Calculated properties

Te solute atom at the Σ3 (111) symmetric tilt grain boundary about [1-10] in fcc Cu, area per solute atom of 0.66 nm² by DFT-PBEsol (remark: only its sign in r2SCAN was checked against measurements) => Rice-Wang change in cleavage work per impurity atom (negative when embrittling), impurity left in place on cleavage -2.38 eV
Pt (Fm-3m, #225), Br interstitial (Br_i), lowest-energy site, Br coordinated by 4 Pt, Br from HBr with H2 released by RPBE on rescaled r2SCAN geometries (remark: not checked against measurements; run without spin, though r2SCAN would give the crystal moments; the small cell strains the interstitial, raising its energy) => heat of solution without zero-point correction 7.04 eV, ZPE-corrected solution energy (ZPE from r2SCAN) 7.07 eV
clean Co(0001), ordered monolayer of the carboxylic acid C12H24O3 (R-COOH → RCOO* + ½ H2, R = 11-hydroxyundecyl), 5.44 molecules/nm², 2 per cell by BEEF-vdW on rev-vdW-DF2 geometries (remark: not checked against measurements) => monolayer formation energy per molecule from the uncoated substrate and the vapor (negative values favorable) -1.36 eV, work function of the bare surface 5.14 eV
clean Ir(111), intact adsorbed SiMe3(OH), θ = 0.98 nm⁻² by r2SCAN on r2SCAN+rVV10 geometries => work function after adsorption 4.38 eV
polar orthorhombic (Pca21) ZrO2 with Al on 6.25% of the cation sites and Ta on 6.25% of the cation sites, clamped to the polar phase's (001) plane at 0% biaxial strain, in its own lowest orientation, one quasi-random Zr28Al2Ta2O64 cell by HSE06 on r2SCAN+rVV10 geometries (remark: not checked against measurements) => energy referenced to the polar Pca21 film 0.0 meV per formula unit
gas-phase reaction WCl5 + Si(NH2)(OSiH3)3 → W(NHSi(OSiH3)3)Cl4 + HCl, second reactant: a molecular model of an amino group on oxide; surface modeled: silicon oxynitride by transition-state theory with Eckart tunneling on PBE0-D3(BJ)//ωB97X-D3(BJ) (remark: not checked against measurements; strong spin-orbit coupling is left out) => log10 k_HPL at 100 °C (k in cm³/molecule/s) -16.6, log10 k_HPL at 200 °C (k in cm³/molecule/s) -16.6, log10 k_HPL at 300 °C (k in cm³/molecule/s) -16.6, log10 k_HPL at 400 °C (k in cm³/molecule/s) -16.6
the reaction CH3N(C)CH2CH(CH3)O* + O* → CH3N(C)CH2C(CH3)O* + OH* on Ni(111) by rev-vdW-DF2 (remark: this method missed its lab check) => barrier height from the separately adsorbed reactants 1.63 eV
β-Si3N4(0001) with surface densities of 6.0 nm⁻² for NH2 and 6.0 nm⁻² for NH, band of the rock of NH2 bonded to Si (one mode per cell) at the reacting site after the step N-H* + SiH3(NiPr2) → N-SiH3* + HNiPr2, computational cell 1.5 nm² in area by r2SCAN+rVV10 (remark: not checked against measurements; the product may have lower forms) => IR intensity per cell from the dynamic dipole normal to the surface 0.6 km/mol
Si2H6 on Co/Si-terminated CoSi(100) + 1.3 iPr-amd/nm² precoverage, 1.56 nm² cell, iPr-amd: N,N'-diisopropylacetamidinate by r2SCAN+rVV10//rev-vdW-DF2 (remark: the same calculation in rev-vdW-DF2 missed its lab check on clean surfaces; it may split as it lands; the slab's lower magnetic state isn't used) => ΔE_ads (negative for stable adsorption) -2.55 eV
zincblende GaAs, N replacing As next to Se replacing As (N_As–Se_As), charge +1, atom: Ga with 1 N at 2.03 Å, 2 As at 2.48 Å and 1 Se at 2.65 Å, 2.0 Å from the defect by DFT-r2SCAN => ground-state q_Bader(Ga) 0.92 e, defect-induced change in the Bader charge on gallium 0.25 e
Ni2Al3 (P-3m1, #164), vacancy-mediated migration of Hf, replacing aluminum, with an aluminum-site vacancy as its partner by optB86b-vdW on r2SCAN geometries (remark: the same calculation in r2SCAN missed its lab check; an upper bound) => activation energy for diffusion with a frozen-in vacancy concentration 0.44 eV
an O vacancy near the interface of SiO2 on 4H-SiC(1-100), 0.4 Å into the amorphous SiO2 from interface 1, at a site bonded to 2 Si by DFT-r2SCAN (remark: one site in one model; shallow levels aren't counted; its rebonding leaves an atom further out short of a bond; involves a charge that breaks a bond of the interface's own) => most stable defect charge state at the valence-band edge of 4H-SiC 0.00 e, stable charge state for E_F at the 4H-SiC conduction band minimum -1 e
a-In–Ga–Zn–O with cation ratio In:Ga:Zn = 2:3:1, O atom (bonded to 3 Ga; 2.72 Å from the defect) at interstitial H (charge +1; as a hydroxyl; nearest metals Ga at 2.3 Å, Ga at 2.5 Å, Ga at 2.5 Å, Ga at 2.9 Å and Zn at 3.0 Å) by LAK on r2SCAN geometries (remark: such values missed their lab check; a learned potential made the glass; includes a lasting rearrangement of the glass) => oxygen-17 quadrupolar coupling C_Q 5.85 MHz
a-In–Ga–Zn–O with cation ratio In:Ga:Zn = 2:1:3, O atom (bonded to 4 In; 3.23 Å from the defect) at an O vacancy (charge +2; the missing O was bonded to 3 In and 1 Ga; nearest metals In at 2.2 Å, In at 2.3 Å, In at 2.5 Å, Ga at 2.6 Å and Ga at 3.1 Å) by HSE06 on r2SCAN geometries (remark: such values missed their lab check; a learned potential made the glass; the sign means little, as η is near 1) => oxygen-17 quadrupolar coupling C_Q 3.19 MHz
gas-phase abstraction reaction of RuH2(PF3)4 with OH to give RuH(PF3)4 and H2O by r2SCAN-D4//ωB97X-D3(BJ) (remark: the same calculation in ωB97M-V missed its lab check on transition metals' reaction enthalpies) => enthalpy of reaction at 298 K -165.3 kJ/mol
RhSi (Pnma, #62), migration of the Li interstitial, b is the shortest and c the longest lattice vector by DFT-r2SCAN => Bader atomic charge of lithium in the transition-state configuration 0.83 e, Li magnetic moment at the saddle point 0 Bohr magnetons, relaxation volume ΔV_rel at the transition state 12.6 Å3, d_min(Li-Si) at the TS 2.25 Å, d_min(Li-Rh) at the TS 2.30 Å
MgZnO2 in space group Pmc2₁ doped to 1.3×10²¹ cm⁻³ with In on the Mg sublattice (6.25% of sites), ordered alloy, periodic dopants in charge state q = 0, undoped lattice parameters from r2SCAN, w/o SOC by LAK on r2SCAN geometries (remark: the same calculation in HSE06 missed its lab check; the Fermi level is uncertain) => Fermi level position above the VBM 3.571 eV, optical band gap widening 0.729 eV
(2×2)-O/Ru(0001), 0.25 ML in hcp hollow sites, band of the C-C stretch of CH bonded to two C and two Ru (mixed with the bend of CH bonded to two C and two Ru; C-C stretch of CH bonded to two C and Ru; one mode per cell) at the reacting site after the step RuCp2 → C10H9Ru* + H* (RuCp2 dissociates at a C-H bond of a ring), computational cell 1.0 nm² in area by rev-vdW-DF2 (remark: not checked against measurements; the product may have lower forms) => IR intensity per cell from the dynamic dipole normal to the surface 1.9 km/mol
perovskite BaZrO3 with 1 Bi and 1 Na both substituting for Ba per 8 formula units, most stable configuration found, fully relaxed, Pm symmetry, pseudocubic a ≤ b ≤ c, clamped single-domain values at 0 K by DFT-PBEsol (remark: not checked against measurements; the cell is polar, so this may be a frozen ferroelectric's response; its force constants are noisier than usual) => ΔP_b from 0 to 1 MV/cm (E ∥ b, softer sense) 5.52 μC/cm2, charged energy density for a b-axis field of 1 MV/cm with the dielectrically softer polarity 2.75 J/cm³
HfZrO4 (Pc), N on O's site next to Sc on Hf's site, an ordered alloy, in its lowest form at each charge by DFT-r2SCAN (remark: not checked against measurements) => algebraically smallest eigenvalue of P_ij, the elastic dipole tensor, in the +2 charge state with E_F at the valence-band edge (positive if the crystal expands) -0.8 eV, elastic dipole P_mid (intermediate eigenvalue, positive for outward expansion of the crystal), charge +2, E_F = VBM 5.9 eV, largest principal value of the elastic dipole tensor in charge state +2 with the Fermi level at the VBM (positive for lattice expansion) 11.5 eV
TS of Ti–O bond cleavage by OH⁻ in water, for the Ti(OH)3–OTi(OH)3 cluster model of TiO2, no further explicit waters, etchant at 1 mol/L, hydrolysis; at this point: Ti-O breaks by B3LYP-D4/C-PCM => Ti–O distance to the leaving group 2.862 Å, imag. freq. (abs. value) 102 cm^-1
gas-phase dissociation Ti(NEt2)4 → Ti(NEt2)3 + NEt2 by ωB97M-V//ωB97X-D3(BJ) (remark: not checked against measurements) => energy required to break the bond at T = 0 K 3.19 eV
(-111) facet of monoclinic HfO2 hydroxylated to 2.3 terminal and 2.3 bridging OH sites per nm², band of the Si-O stretch of O bonded to two Hf and Si (one mode per cell) at the reacting site after the step O-H* + SiMe3(NMe2) → O-SiMe3* + HNMe2, computational cell 1.3 nm² in area by DFT-PBEsol (remark: not checked against measurements; the product may have lower forms) => IR intensity per cell from the dynamic dipole normal to the surface 200 km/mol
gas-phase dissociation CrCp(NH2)⁻ → CrCp⁻ + NH2 by ωB97M-V//ωB97X-D3(BJ) (remark: not checked against measurements) => E_diss at 0 K 3.15 eV
interstitial O in amorphous InGaZnO4 of low density (4.75 g/cm³) by DD-PBE0 (remark: a learned potential made the glass; not checked against measurements; a lower hop is often missed) => standard deviation over sites of the lowest single-hop barrier (charge -2, the spare oxide ion moves on) 0.30 eV
amorphous Ta2O5 network, reaction Ta-O + H2S → Ta-SH + H-O of one molecule with one Ta-O bond, before reaction, molecule next to a 1.9 Å scissile bond chosen as representative, where the attacked tantalum has 6 O ligands and the leaving oxygen binds 2 Ta at 141° to the bond by r2SCAN+rVV10 (remark: a learned potential made the glass; other bonds change too) => net atomic charge on the attacked Ta (Bader) 2.86 e, Bader charge on the leaving O atom -1.15 e, net atomic charge of the molecule's S from Bader analysis -0.06 e, partial charge (Bader) on the transferred H 0.19 e
Ni3Al (Pm-3m, #221), one N atom captured by the Ni monovacancy, N in 5-fold Ni coordination by RPBE on rescaled r2SCAN geometries (remark: not checked against measurements; run without spin, though r2SCAN would give the crystal moments) => binding energy E_b between the vacancy and the N interstitial (zero-point vibrations omitted, positive if binding is favourable) 0.36 eV, E_b(N–vacancy) for interstitial N (positive = bound, incl. r²SCAN ZPE) 0.37 eV
the reaction Me-amd* → CH3CNCH3* + CH3N* on Al/Cu-terminated θ-CuAl2(101), Me-amd: N,N'-dimethylacetamidinate by RPBE//rev-vdW-DF2 => activation energy from the adsorbed reactant 1.37 eV
amorphous In-Ga-Zn oxide (In:Ga:Zn = 3:2:1), O atom (bonded to 2 In, 1 Ga and 1 Zn at 1.89 to 2.31 Å), defect-free, quenched sample 7 by HSE06 on r2SCAN geometries (remark: such values missed their lab check; a learned potential made the glass) => oxygen-17 quadrupolar coupling C_Q 2.33 MHz
TiN(111) slab capped by a complete layer of NH in place of the next N plane, Hf atom (bonded to 4 Br, and to 3 N of the surface) of intact adsorbed HfBr4, θ = 1.08 nm⁻² by RPBE ΔSCF on r2SCAN+rVV10 geometries (remark: not checked against measurements; an idealized termination; less sure for a transition metal in a compound) => work-function-corrected Hf 4f7/2 binding energy shift vs. Hf with 4 bonded Br neighbours in HfBr4 vapour (Φ of the adsorbate-free surface added) -4.72 eV
amorphous oxide of In and Zn in the atomic ratio 1:2, Zn atom (bonded to 4 O at 1.96 to 2.04 Å), quenched, defect-free, sample ID 6 by DFT-r2SCAN (remark: such values missed their lab check; a learned potential made the glass) => zinc-67 quadrupolar coupling C_Q -6.5 MHz, quadrupole asymmetry parameter η 0.26
Si(111), with one H on each top Si atom, surface Si atom (bonded to 3 Si, and to S of the adsorbate; 0.6 Å below the adsorbate-free surface's top heavy atom) beside adsorbed atomic S, coverage 0.87 per nm² by HSE06 ΔSCF on r2SCAN+rVV10 geometries (remark: its lab check passed, but had no case like this; at best metastable, as a reacted form is lower; a bond of the surface opens) => Si 2p3/2 binding energy (referenced to the vacuum level of the adsorbate-free surface, calibrated to one measured line) 104.53 eV, Si 2p3/2 relative binding energy (substrate line set to zero) 0.47 eV